DFT results

compound  system  functional  shortest C(adsorbate)-Cu(surface) bond length [Å]
2-butyne adsorbed on bare Cu(111)  coverage 1.14 per nm², intact  rev-vdW-DF2  2.07